First-principles data

Y6C2Se2S in C2/m | r2SCAN meta-GGA | ratio of absorption cross-section to particle volume for a small sphere suspended in water at wavelengths of 400 to 700 nm: 17 μm²/μm³ | ratio of absorption cross-section to particle volume for a small sphere suspended in water at wavelengths of 700 to 1350 nm: 13 μm²/μm³
Ga3AgPt4Ca2 in P-4m2 | r2SCAN meta-GGA | ħω_p: 4.31 eV | rms electron group velocity at E_F: 6.28 ×10⁵ m/s | ρ_0 × λ: 17.3 ×10⁻¹⁶ Ω m² | lowest plasma frequency ω_p: 4.13 eV | ω_p,max: 4.66 eV | ρλ product along the best axis: 15.9 ×10⁻¹⁶ Ω m²
SnLa4P2 in I-42d | r²SCAN+rVV10 | average net Bader charge per La atom: 1.35 e | average net Bader charge per Sn atom: -1.77 e | average net Bader charge per P atom: -1.80 e
Nb5TaTi2 in I4/mmm | r2SCAN meta-GGA | average QTAIM atomic volume of Ti: 12.2 Å^3 | average QTAIM atomic volume of Ta: 20.3 Å^3 | average QTAIM atomic volume of Nb: 19.5 Å^3
C12H18Cl4N4Zn in P-1 | r²SCAN+rVV10 | average QTAIM atomic volume of N: 15.2 Å^3 | average QTAIM atomic volume of H: 5.4 Å^3 | average QTAIM atomic volume of Zn: 12.3 Å^3 | average QTAIM atomic volume of C: 9.8 Å^3 | average QTAIM atomic volume of Cl: 33.8 Å^3
Sb6O5F8 in P1 | r²SCAN with spin–orbit coupling | r2SCAN band gap with spin-orbit coupling: 3.56 eV
NpSe2BrCl in P-1 | r²SCAN+rVV10 shifted to the HSE06 gap | RI (long-wavelength limit): 2.40 | high-frequency dielectric constant: 5.76 | refractive index at 589 nm: 2.29 | long-wavelength Δn: 0.184 | optical birefringence at 589 nm: 0.670 | direct absorption edge (α = 1 μm⁻¹): 1.64 eV
C14H8Cd3N10S6 in P-1 | r²SCAN+rVV10 | C11: 17.0 GPa | C12: 13.0 GPa | C13: 13.6 GPa | C22: 25.3 GPa | C23: 8.7 GPa | C33: 33.7 GPa
C15H13Br2MnN3 in P-1 | r²SCAN+rVV10 shifted to the HSE06 gap | direct absorption edge (α = 1 μm⁻¹): 3.22 eV | calculated absorption onset relative to the band gap: 0.16 eV | direct absorption edge (α = 10 μm⁻¹): 4.35 eV | direct contribution to the absorption coefficient at 589 nm: 0.00 per μm | ideal PCE at 0.5 μm absorber thickness (direct transitions only): 1.2 %
Cr4GaAuS8 in F-43m | r2SCAN meta-GGA | formation energy from the elements: -0.9 eV/atom
GaAgSr in P63/mmc | r2SCAN meta-GGA | ratio of absorption cross-section to particle volume for a small sphere suspended in water at wavelengths of 400 to 700 nm: 51 μm²/μm³ | ratio of absorption cross-section to particle volume for a small sphere suspended in water at wavelengths of 700 to 1350 nm: 7.4 μm²/μm³
Nb2CaS4 in Pbcm | r²SCAN with spin–orbit coupling | spin splitting of the valence band: 0.00 meV | valence-band spin-splitting strength α_v: 0.00 eV Å | conduction-band spin splitting Δ_c: 0.00 meV | conduction-band spin-splitting coefficient α: 0.00 eV Å